Computed values

Formula  Space group  Theory  Remark  Result
hexagonal La2Ni8InGa  P-6m2  LDA  doubtful: the average over energy may be far from the value at the Fermi level itself, and can even change the other way  D(E) averaged from about 0.4 eV below to about 0.4 eV above E_F 0.663 states/eV per atom
orthorhombic ScGeSbTe4  Cccm  revPBE  -  E_f -0.38 eV atom⁻¹